{"formula": "rhodium aluminide", "sg": "Pm-3m", "case": "chlorine interstitial (Cl_i), under 1 bar each of HCl and H2, if no compound forms", "xc": "r2SCAN+rVV10 on rescaled r2SCAN geometries", "remark": "not checked against measurements; the small cell strains the interstitial, raising its energy", "log10 of the chlorine solubility (atoms per host atom) at 100 °C": -114.6, "log10 of the chlorine solubility (atoms per host atom) at 400 °C": -65.6, "log10 of the chlorine solubility (atoms per host atom) at 800 °C": -42.8}
{"formula": "palladium", "sg": "Fm-3m", "case": "Cl–vacancy complex, vacancies in equilibrium, under 1 bar each of HCl and H2, if no compound forms", "xc": "RPBE on rescaled r2SCAN geometries", "remark": "not checked against measurements; run without spin, though r2SCAN would give the crystal moments", "log10 of the chlorine solubility (atoms per host atom) at 100 °C": -36.8, "log10 of the chlorine solubility (atoms per host atom) at 400 °C": -21.8, "log10 of the chlorine solubility (atoms per host atom) at 800 °C": -14.8}
{"formula": "tungsten", "sg": "Im-3m", "case": "chlorine interstitial (Cl_i), under 1 bar each of HCl and H2, if no compound forms", "xc": "RPBE on rescaled r2SCAN geometries", "remark": "not checked against measurements", "log10 of the chlorine solubility (atoms per host atom) at 100 °C": -129.9, "log10 of the chlorine solubility (atoms per host atom) at 400 °C": -74.2, "log10 of the chlorine solubility (atoms per host atom) at 800 °C": -48.3}
{"formula": "Ta", "sg": "Im-3m", "case": "Cl trapped at a vacancy, vacancies in equilibrium, under 1 bar each of HCl and H2, if no compound forms", "xc": "r2SCAN+rVV10 on rescaled r2SCAN geometries", "remark": "not checked against measurements", "log10 of the chlorine solubility (atoms per host atom) at 100 °C": -35.4, "log10 of the chlorine solubility (atoms per host atom) at 400 °C": -21.5, "log10 of the chlorine solubility (atoms per host atom) at 800 °C": -14.9}
{"formula": "platinum", "sg": "Fm-3m", "case": "Cl–vacancy complex, vacancies in equilibrium, under 1 bar each of HCl and H2, if no compound forms", "xc": "RPBE on rescaled r2SCAN geometries", "remark": "not checked against measurements; run without spin, though r2SCAN would give the crystal moments", "log10 of the chlorine solubility (atoms per host atom) at 100 °C": -54.5, "log10 of the chlorine solubility (atoms per host atom) at 400 °C": -31.9, "log10 of the chlorine solubility (atoms per host atom) at 800 °C": -21.3}